Simulation summary

formula & symmetry & functional & total magnetic moment per atom [Bohr magnetons per atom] \\
\hline
intermetallic HfVAu4 & P4/mmm & LDA & 0.3 \\